DFT results

6L MoS2 with layer sequence AbA–BcB–AbA–CaC–BcB–CaC (bottom to top), sites labeled bottom to top, uppercase for anions and lowercase for cations by r2SCAN+rVV10 (remark: not checked against measurements) → avg. ESP at layer 5 atoms minus avg. ESP at layer 4 atoms (bottom-up numbering) 55.1 mV, number of electrons transferred per unit area from layer 4 to layer 5 above it -1.78 ×10¹² cm⁻², avg. ESP at layer 6 atoms minus avg. ESP at layer 5 atoms (bottom-up numbering) -61.5 mV, number of electrons transferred per unit area from layer 5 to layer 6 above it 1.80 ×10¹² cm⁻²